{"compound": "Pb8SeS3Te4", "space_group": "#166", "method": "MACE-MPA-0 (machine-learned potential)", "arithmetic mean of the Voigt and Reuss shear moduli [GPa]": 21.57, "Hill-averaged Young's modulus [GPa]": 55.18, "elastic stiffness c11 [GPa]": 68.71, "elastic stiffness c12 [GPa]": 23.82, "elastic stiffness c13 [GPa]": 32.34, "elastic stiffness c33 [GPa]": 60.32}
{"compound": "Ga2AlPSb2", "space_group": "#156", "system": "Se substitutional on Sb (Se_Sb) (next to 1 Al and 3 Ga), 1 in 8", "method": "DFT-LDA", "mean density of states in a window of roughly ±0.4 eV centred on E_F [states/eV per atom]": 0.173}
{"compound": "ordered Hf0.5Ti0.5(1 0 0) surface", "space_group": "#5", "system": "14.4 Å film", "method": "GGA-PBEsol", "mean nearest-neighbour (NN) spacing [angstrom]": 2.816, "film thickness measured between the outermost atomic centers [angstrom]": 13.07, "smallest interatomic separation [angstrom]": 2.697}
{"compound": "ordered W0.5Mo0.5O3", "space_group": "#6", "system": "2D sheet, 1 layer", "method": "vdW-DF", "cleavage energy E_cl [J m⁻²]": 0.36}
{"compound": "1T-TiSe2", "system": "2D sheet, 3 layers", "method": "GGA-PBEsol", "work function φ [eV]": 5.46}
{"compound": "4H-Ge", "space_group": "P63/mmc", "system": "(0001) surface, 6.6 Å film, hydrogen-capped", "method": "HSE", "calculated band gap [eV]": 1.46}
{"compound": "HfSnO4", "space_group": "P21/c", "system": "(001) surface, 5.3 Å film", "method": "r²SCAN", "E_vac − E_VBM [eV]": 7.14}
{"compound": "CoNiSi2(0 0 1) surface", "space_group": "#4", "system": "13.4 Å film", "method": "r²SCAN", "surface formation energy [J m⁻²]": 1.36}
{"compound": "MgZnGe2O6", "space_group": "#146", "method": "SevenNet-0 (machine-learned potential)", "arithmetic mean of the Voigt and Reuss shear moduli [GPa]": 65.89, "Hill-averaged Young's modulus [GPa]": 174.3, "elastic stiffness c11 [GPa]": 316.7, "elastic stiffness c12 [GPa]": 140.4, "elastic stiffness c13 [GPa]": 85.06, "elastic stiffness c33 [GPa]": 246.6}
{"compound": "Sn2Ge3SeTe4(0 1 0) surface", "space_group": "#8", "system": "6.3 Å film", "method": "GGA-PBE", "remark": "doubtful: the k-mesh, or the interpolation on it, may be too coarse", "electron affinity [eV]": 4.14}
{"compound": "PdPtGe2", "space_group": "#31", "method": "SevenNet-l3i5 (machine-learned potential)", "E_form [eV atom⁻¹]": -0.48}
{"compound": "TiS", "space_group": "P63/mmc", "system": "neutral S vacancy, 36-atom cell", "method": "GGA-PBEsol", "mean outward relaxation of the nearest neighbours around the defect [angstrom]": 0.052, "maximum displacement of a host atom from its unrelaxed position [angstrom]": 0.054}
{"compound": "Ga2AlNAs2(0 1 0) surface", "space_group": "#44", "system": "7.7 Å film", "method": "optB88-vdW", "E_vac − E_VBM [eV]": 4.55}
{"compound": "Sc2FeCoRh2", "space_group": "#12", "method": "MS2", "net spin moment [Bohr magnetons per atom]": 0.63}
{"compound": "Ag3Cu3N2", "space_group": "#115", "system": "Cd substitutional on Ag (Cd_Ag) (site 2 of 2), 1 in 12", "method": "SevenNet-0 (machine-learned potential)", "ΔE_sub [eV]": -0.26}
{"compound": "CuAg7O4", "space_group": "R-3m", "system": "neutral Cu-on-Ag antisite (site 2 of 3), 24-atom cell, from the pure elements", "method": "PET-OMat-S (machine-learned potential)", "defect formation energy [eV]": -0.18}
{"compound": "TiCrP", "space_group": "P-62m", "system": "(10-10) surface, 16.6 Å film", "method": "DFT-LDA", "remark": "doubtful", "mean density of states in a window of roughly ±0.2 eV centred on E_F [states/eV per atom]": 0.714}
{"compound": "Ni2In3", "space_group": "#164", "method": "DFT-LDA", "mean density of states in a window of roughly ±0.4 eV centred on E_F [states/eV per atom]": 0.359}
{"compound": "GeBrI", "space_group": "#156", "system": "neutral Br vacancy (V_Br), 27-atom cell", "method": "rev-vdW-DF2", "remark": "doubtful: the moment doesn't fit the electron count, so bands are partly filled on this k-mesh", "calculated largest eigenvalue gap in the neighborhood of the Fermi level [eV]": 0.977, "calculated gap between the highest occupied and lowest unoccupied levels [eV]": 0.000}
{"compound": "antifluorite Li2Se", "space_group": "#225", "method": "PBEsol+SOC", "calculated band gap [eV]": 2.69}
{"compound": "ordered AlAs0.5Sb0.5(11-20) surface", "space_group": "#160", "system": "4.2 Å film", "method": "SCAN", "remark": "doubtful: it includes the strain energy of another functional's geometry", "surface formation energy [J m⁻²]": 0.58}
{"compound": "K2MgZnF6", "space_group": "#225", "method": "DFT-LDA", "electron effective mass m* [m0]": 0.51}
{"compound": "carobbiite (KF)", "system": "(1 1 0) surface, 7.5 Å film", "method": "GGA-PBEsol", "E_vac − E_VBM [eV]": 5.65, "expt.": "KF (Fm-3m): ionisation energy 10.44 eV (photoelectric threshold)"}
{"compound": "CoNi", "space_group": "R-3m", "method": "GGA-PBEsol", "lattice constant a [angstrom]": 2.449, "c-axis length [angstrom]": 12.08, "mass per unit volume [g/cm³]": 9.339, "mean nearest-neighbour (NN) spacing [angstrom]": 2.449, "smallest interatomic separation [angstrom]": 2.449}